Calculated properties

| compound | system | method | remark | result |
|---|---|---|---|---|
| missing gallium atom with 3 added H near the interface of amorphous Al2O3 on amorphous InGaZnO4 | distance from interface 1 into the amorphous InGaZnO4: 2.2 Å | HSE06 | one site in one model; the passivant doesn't stay bonded at the defect; the defect moves or rebonds away from this site; its depth differs with its charge | total spin magnetisation in charge state 0 0.00 Bohr magnetons |
| O vacancy near the interface of nitrided SiO2 on 4H-SiC(11-20) | a-SiO2 side, 2.0 Å from interface 1, site with 2 Si nearest neighbors | HSE06 | one site in one model | total spin magnetisation in charge state +2 0.00 Bohr magnetons; minimum silicon–silicon separation across the vacancy in the +2 charge state 4.39 Å |